DFT results

Within DFT-HSE06, an adatom of Al on free-standing monolayer h-BN (remark: such sites, shapes and spins missed their lab check) is found to have a distance from the Al atom to its nearest neighbour, B (charge -1) of 2.23 Å and a Bader charge of the Al atom (charge -1) of 0.41 e.